Calculated properties

We ran r2SCAN meta-GGA on CaIr(BO3)2 [R-3] and found that its B–O nearest-neighbor distance is 1.38 Å, its Ir–O nearest-neighbor distance is 2.01 Å and its Ca–O nearest-neighbor distance is 2.35 Å.
We ran r2SCAN+U on Li2MgMnBr6 [R3] and found that its Mg–Br nearest-neighbor distance is 2.66 Å, its Li–Br nearest-neighbor distance is 2.67 Å and its Mn–Br nearest-neighbor distance is 2.67 Å.
When Tl2PmYSe4 [P2/m] is calculated with r2SCAN+rVV10, the Y–Se nearest-neighbor distance is 2.88 Å, the Pm–Se nearest-neighbor distance is 2.93 Å and the Tl–Se nearest-neighbor distance is 3.27 Å.
When NiFe2Se4 [Cm] is calculated with r2SCAN meta-GGA, the Fe–Se nearest-neighbor distance is 2.46 Å and the Ni–Se nearest-neighbor distance is 2.48 Å.
When MgAu6Ga [P4/mmm] is calculated with r2SCAN meta-GGA, the distance between nearest gold atoms is 2.88 Å, the Au–Ga nearest-neighbor distance is 2.88 Å and the Mg–Au nearest-neighbor distance is 2.88 Å.
We ran r2SCAN+rVV10 on BaAu2SnSe4 [Ama2] and found that its Au–Se nearest-neighbor distance is 2.47 Å, its Sn–Se nearest-neighbor distance is 2.49 Å and its Ba–Se nearest-neighbor distance is 3.36 Å.
When ordered Ti5Ge1.5Si1.5 [P-62m] is calculated with r2SCAN meta-GGA, the distance between nearest titanium atoms is 2.54 Å, the Ti–Si nearest-neighbor distance is 2.56 Å and the Ti–Ge nearest-neighbor distance is 2.58 Å.
We ran r2SCAN meta-GGA on Na2Ta4O11 [R-3c] and found that its Ta–O nearest-neighbor distance is 1.96 Å and its Na–O nearest-neighbor distance is 2.45 Å.